DFT results

DFT (PBEsol) predicts that the (100) face of Ga₅P₂AsSb₂ (Imm2) (8.1 Å thick) has a calculated smallest valence-to-conduction band gap at the same k-point of 0.508 eV.